Computed values

When Si vacancy in Ni3Si in Pm-3m is calculated with RPBE + dilute-defect thermodynamics with r2SCAN vibrations (remark: the same calculation in r2SCAN missed its lab check on diffusion in compounds; uses lower magnetic states in which it wasn't relaxed), the log10 of the equilibrium concentration per lattice site at 400 °C (stoichiometric crystal) is -14.4, the log10 of the equilibrium concentration per lattice site at 400 °C (0.2 at.% excess Ni) is -10.9 and the log10 of the equilibrium concentration per lattice site at 400 °C (0.2 at.% excess Si) is -17.8.